DFT results

crystal; space group; system; functional; remark; substitution energy E_sub [eV]
tetragonal Bi₂Ca₄O; I4/mmm, No. 139; substitutional Ge impurity at the Bi site, on 1 of 10 sublattice sites; DFT (PBEsol); doubtful; 1.2
Sn2Ge4Te7; R-3m; Si substituting for Ge (site 2 of 2), 1 in 16; DFT-LDA; doubtful: it includes the strain energy of another functional's geometry; 0.4
SiBiTe3; -; Pb substituting for Bi in a sheet, 1 in 6; r2SCAN meta-GGA; -; 0.2
orthorhombic Al₃GaP₂Sb₂; Amm2, No. 38; substitutional In impurity at the Ga site, on 1 of 4 sublattice sites; HSE06 hybrid DFT; doubtful: it includes the strain energy of another functional's geometry; 0.2
tetragonal ZnY₄Se₃; I4/mmm, No. 139; substitutional S impurity at the Se site (site 1 of 2), on 1 of 12 sublattice sites; HSE06 hybrid DFT; -; -0.3
monoclinic InVO4; C2/m; Au substituting for In (site 1 of 2), 1 in 4; r2SCAN meta-GGA; -; 6.0
orthorhombic La₅Si₃O; Fmmm, No. 69; substitutional S impurity at the O site, on 1 of 4 sublattice sites; DFT (PBEsol); doubtful: two programs disagree under PBEsol; 2.8
Sr2PdAg; P4/mmm; K substituting for Sr, 1 in 16; DFT (PBEsol); -; 1.1
tetragonal SnCu₃; I4/mmm, No. 139; substitutional Au impurity at the Cu site (site 2 of 2), on 1 of 24 sublattice sites; GAM; doubtful: it includes the strain energy of another functional's geometry; 0.2
hexagonal ordered Sn₀.₅Ge₀.₂₅Si₀.₂₅; P6̄m2, No. 187; substitutional Sb impurity at the Si site, on 1 of 8 sublattice sites; SevenNet-0 (machine-learned potential); -; 0.0
monoclinic Ga₂B₅N₆As; Cm, No. 8; substitutional Cd impurity at the Ga site (3-fold site), on 1 of 6 sublattice sites; BEEF-vdW; doubtful; 2.5
Nb2CoSi2; C2/m; Pt substituting for Co, 1 in 6; HSE06 hybrid DFT; doubtful: it includes the strain energy of another functional's geometry; -0.6